First-principles data

Task: estimate the rev-vdW-DF2 result for Al/Cu-terminated η2-CuAl(001) (axes b < c < a) with adsorbed cyclo[CH₂CH₂CH₂CH₂CH₂CH₂CH₂CH₂].
Answer: change in zero-point energy upon adsorption -0.02 eV, sum of net atomic Bader charges over the adsorbate -0.11 e, work function change upon adsorption at one adsorbate per 1.23 nm² -0.27 eV and upper end of the adsorbate's harmonic vibrational spectrum 2976 cm^-1

Task: estimate the rev-vdW-DF2 result for Al/Ru-terminated RuAl(110) with adsorbed AlH₂Cl.
Answer: change in zero-point energy upon adsorption 0.02 eV, sum of net atomic Bader charges over the adsorbate 0.53 e, work function change upon adsorption at one adsorbate per 1.01 nm² 0.43 eV and upper end of the adsorbate's harmonic vibrational spectrum 1780 cm^-1

Q: What does rev-vdW-DF2 give for Al(acac)Cl₂* on Al-terminated NiAl(100) (acac: acetylacetonate) (remark: an adsorbate has partly split)?
A: The change in zero-point energy upon adsorption is -0.04 eV, the sum of net atomic Bader charges over the adsorbate is -2.44 e, the work function change upon adsorption at one adsorbate per 1.49 nm² is 0.20 eV and the upper end of the adsorbate's harmonic vibrational spectrum is 3057 cm^-1.

Q: What does rev-vdW-DF2 give for CH3C(CH2)NH2 adsorbed on Co/Si-terminated CoSi2(110)?
A: The change in zero-point energy upon adsorption is 0.06 eV, the sum of net atomic Bader charges over the adsorbate is -1.08 e, the work function change upon adsorption at one adsorbate per 1.21 nm² is -0.80 eV and the upper end of the adsorbate's harmonic vibrational spectrum is 3374 cm^-1.